Crystal, System, Functional, Remark, Nuclear quadrupole coupling constant C_Q of ¹⁷O [MHz]
InGaZnO₄ in the amorphous state, "O atom (bonded to 1 Ga and 2 Zn; to 1 Ga and 3 Zn without the defect; 2.96 Å from the defect) at an O vacancy (charge +2; the missing O was bonded to 2 In, 1 Ga and 1 Zn; nearest metals Zn at 2.5 Å, In at 2.5 Å, Ga at 2.7 Å, In at 2.8 Å and Zn at 3.1 Å)", LAK on r²SCAN geometries, such values missed their lab check; a learned potential made the glass, 3.98